formula & symmetry & system & theory & result \\
\hline
silver indium disulfide(100) slab & Pna21 & 3.5 Å thick & vdW-DF2 & ionisation energy 6.10 eV \\
SrVP2O8 & C2/m & - & PBEsol+DMFT & max. long-lived d moment (PM state) 0.999 μB; max. instantaneous d moment 1.526 μB \\